Computed values

the transition state of the gas-phase abstraction Cu(P(CH3)3)Cp + O → Cu(P(CH2)(CH3)2)Cp + OH (along the triplet reaction path) was studied in ωB97X-D3(BJ), where its spin density summed over the first reactant's atoms equals 1.31.